DFT results

Zr(NEtMe)4 adsorbed on amorphous SiO2 with 4.1 OH per nm², coverage 0.69 per nm², reacted: ZrC12H34N4 (with H2 from the surface, on O)
functional: r2SCAN+rVV10
remark: this method missed its lab check; one small patch, and a learned potential made the glass; the surface is metastable, as it has a lower form; other products may be lower
reactive chemisorption energy, gas-phase reference (negative = exothermic): -3.42 eV

CO on the wurtzite ZnO(101̄0) facet, hydroxylated with 3.0 terminal and 3.0 bridging OH per nm² and carrying 3.0 H₂O per nm², coverage 0.75 per nm², reacted: CHO2 (with OH from the surface, on Zn)
functional: ωB97M-V//r2SCAN+rVV10
remark: not checked against measurements; other products may be lower
reactive chemisorption energy, gas-phase reference (negative = exothermic): 0.01 eV

XeF₂ adsorbate on non-crystalline Al₂O₃ with an areal density of 7.2 OH groups per nm², coverage 0.90 per nm², reacted: split into Xe (unbound) and 2 × F (on Al), 2 Xe-F bonds opened
functional: ωB97M-V//r2SCAN+rVV10
remark: not checked against measurements; one small patch, and a learned potential made the glass; the surface is metastable, as it has a lower form; other products may be lower
reactive chemisorption energy, gas-phase reference (negative = exothermic): -2.25 eV

SiH4 adsorbed on bare amorphous HfO2, coverage 0.84 per nm², reacted: split into SiH3 (on O) and H (on Hf), 1 Si-H bond opened
functional: r2SCAN+rVV10
remark: not checked against measurements; one small patch, and a learned potential made the glass; other products may be lower
reactive chemisorption energy, gas-phase reference (negative = exothermic): -1.50 eV

XeF₂ adsorbed on Si(110)-(1×1)-H with monolayer H termination of the top Si atoms, coverage 0.80 per nm², reacted: split into Xe (unbound) and 2 × F (on Si), 2 Xe-F bonds opened
functional: rev-vdW-DF2//r2SCAN+rVV10
remark: not checked against measurements; other products may be lower
reactive chemisorption energy, gas-phase reference (negative = exothermic): -5.97 eV

SiMe2Cl2 adsorbed on bare cubic TaN(100), distorted, coverage 0.65 per nm², reacted: split into SiC2H6Cl (on Ta) and Cl (on Ta), 1 Si-Cl bond opened
functional: rev-vdW-DF2
remark: the same calculation in r2SCAN+rVV10 missed its lab check; the thin slab distorts; the surface is metastable, as it has a lower form; other products may be lower
reactive chemisorption energy, gas-phase reference (negative = exothermic): -2.78 eV

SF4 adsorbed on bare TiN(100), coverage 0.86 per nm², reacted: split into SF (on Ti) and 3 × F (on Ti), 3 S-F bonds opened
functional: vdW-DF2
remark: the same calculation in r2SCAN+rVV10 missed its lab check
reactive chemisorption energy, gas-phase reference (negative = exothermic): -8.54 eV

N₂O on Mo(110) with one threefold-hollow O per two surface Mo atoms in a (2×1) arrangement, coverage 0.89 per nm², reacted: split into N2 (on Mo) and O (on Mo), 1 N-O bond opened
functional: r2SCAN+rVV10
remark: not checked against measurements; other products may be lower
reactive chemisorption energy, gas-phase reference (negative = exothermic): -4.60 eV

HF on β-Si₃N₄(0001) with 6.0 Cl and 6.0 NH per nm², coverage 0.67 per nm², reacted: split into F (on Si) and HCl (with Cl from the surface, unbound), 1 F-H bond opened
functional: ωB97M-V//r2SCAN+rVV10
remark: not checked against measurements; other products may be lower
reactive chemisorption energy, gas-phase reference (negative = exothermic): -0.79 eV

CF₂ on the rutile SnO₂(110) facet, hydroxylated with 4.7 terminal and 4.7 bridging OH per nm², coverage 0.78 per nm², reacted: CHOF2 (with OH from the surface, on Sn)
functional: r2SCAN+rVV10
remark: not checked against measurements; depends on the slab's thickness; other products may be lower
reactive chemisorption energy, gas-phase reference (negative = exothermic): -2.15 eV

F2 adsorbed on Ru(0001), with a full layer of H in fcc hollows, coverage 0.99 per nm², reacted: split into HF (with H from the surface, unbound) and F (on Ru), 1 F-F bond opened
functional: r2SCAN+rVV10
remark: not checked against measurements
reactive chemisorption energy, gas-phase reference (negative = exothermic): -5.59 eV

SiF₄ on bare CoSi₂(111) terminated by a Si-Co-Si trilayer, coverage 0.91 per nm², reacted: split into SiF3 (on Co) and F (on Si), 1 Si-F bond opened
functional: rev-vdW-DF2
remark: not checked against measurements; other products may be lower
reactive chemisorption energy, gas-phase reference (negative = exothermic): -0.65 eV